Computed values

ωB97X-D3(BJ) gives gaseous InMe(NH2)2 (name: diamido(methyl)indium) a distance between In and C of 2.132 angstrom, a distance from central In to ligand N of 2.018 angstrom, a ∠C–In–N of 124 deg and a bond angle ∠(N–In–N) of 112 deg.
ωB97X-D3(BJ) gives gaseous InMeCl2 (name: dichloro(methyl)indium) a distance between In and C of 2.117 angstrom, a distance from central In to ligand Cl of 2.313 angstrom, a ∠C–In–Cl of 124 deg and a bond angle ∠(Cl–In–Cl) of 111 deg.